DFT results

When Zr replacing Li in CsCl-type LiHg (1 in every 16 substituted) is calculated with r2SCAN meta-GGA, the unit-cell edge length a is 3.317 Å, the ⟨d⟩ from the doped site to its 8 NNs is 2.939 Å and the relative change in volume per atom is 2.108 %. When In3Ga2P4As (space group R3m) is calculated with PET-OMAD-S (machine-learned potential) (remark: without LO-TO splitting), the top zone-centre optical mode is 355 cm-1. We ran PET-OMat-S (machine-learned potential) on Mg replacing Si (site 1 of 15) in ordered Ge₀.₀₆₂₅Si₀.₉₃₇₅ (space group P3m1) (1 in every 45 substituted) and found that its energy of substitution is 2.06 eV. When a neutral vacant Zn site (site 1 of 3) in CdZn₅O₆ (space group R3) (simulation box of 24 atoms) is calculated with DFT (PBEsol), the avg. 1NN radial relaxation around the defect (+ outward, − inward) is 0.247 Å and the maximum host-atom displacement is 0.506 Å. When the Ga₃PAs₂ (1 0 0) surface (space group Imm2) (5.9 Å thick) is calculated with revPBE+D3(BJ) (remark: doubtful: it includes the strain energy of another functional's geometry), the surface energy is 1.04 J/m2. We ran DFT (PBE) on NaSc₃HgSb₄ (space group P4̄3m) and found that its computed bandgap energy is 0.34 eV. We ran DFT-LDA on the polar orthorhombic hafnium(IV) oxide (1 0 0) surface (space group Pca2₁) (5.3 Å thick) and found that its VBM depth below vacuum is 7.46 eV. We ran DFT (PBE) on InGaAlP₃ (space group Imm2) and found that its hole eff. mass (directional harmonic avg.) is 0.229 m0, its G_Hill is 41.73 GPa, its Young's modulus E in the Hill approximation is 105.0 GPa, its Poisson's ratio (Hill) is 0.258 and its empirical Vickers hardness estimate is 6.301 GPa.